AuLi₂As (P3₁21) / DFT (r2SCAN) / mass density 6.52 g/cm^3 / cohesive energy per atom 3.00 eV/atom
K3CrO(CO3)2 (Cmmm) / r2SCAN+U / mass density 2.81 g/cm^3